Simulation summary

According to SG4, monoclinic Cu₂Ag₄Au₂Al in Cm, #8 (remark: doubtful: it includes the strain energy of another functional's geometry) has an energy of mixing from Ag4Au4Al and Cu4Ag4Al in the Cm structure of -11.36 meV/atom.